When zinc-blende InP (F-43m) (+4.5% shear strain between [001] and [110]) is calculated with GLLB-SC, the hole effective mass (harmonic mean over directions) is 0.186 m_e. In the lab, unstrained InP (F-43m) shows a hole mass of 0.4 m_e (averaged).
When Cu5O8 (F-43m, no. 216) is calculated with PET-OMat-S (machine-learned potential), the aggregate compressional wave velocity VP is 5.401 km/s, the polycrystalline transverse sound velocity is 2.414 km/s and the θD from the mean sound velocity is 366.1 K.
When TiPt2Se5Te (P3m1, no. 156) is calculated with LDA (remark: doubtful: it includes the strain energy of another functional's geometry), the heat of formation is -0.52 eV/atom.
When PbBiSbTe4 (P21/m, no. 11) is calculated with optB86b-vdW, the calculated E_gap is 0.44 eV.
When ε-Fe3N (AFM ↑↓↑↓) is calculated with HSE06, the calculated E_gap is 0.00 eV.
When Cs4BiPO5 (Cm) is calculated with r²SCAN (remark: doubtful), the hole effective mass (harmonic mean over directions) is 3.087 m_e.
When BaMoS4 (I41/a, no. 88) is calculated with PBEsol, the hole effective mass (harmonic mean over directions) is 1.077 m_e.
We ran MACE-MPA-0 (machine-learned potential) on ordered SnS0.2Te0.8 (R-3m, no. 166) and found that its bulk modulus K is 40 GPa.
When Mg6Rh2Pt (P-3m1, no. 164) ((0001) plane strained biaxially by +2%, remaining dimensions unchanged) is calculated with r²SCAN, the average distance from each atom to its closest neighbor is 2.671 angstrom, the shortest Pt–neighbor distance in the first coordination shell is 2.545 angstrom and the longest Pt bond length in the first coordination shell is 2.762 angstrom.
We ran MS0 on Ag3PO4 (P-43m, no. 215) and found that its median photon energy hν for optical transitions is 7.593 eV.
We ran LDA on BaAl2SnO6 (P4/mmm, no. 123) and found that its calculated E_gap is 0.00 eV.
We ran MACE-MPA-0 (machine-learned potential) on Ba2NiLi3Si2 (P3m1, no. 156) and found that its c44 is 8.34 GPa and its polycrystalline Poisson's ratio ν (Hill average) is 0.305.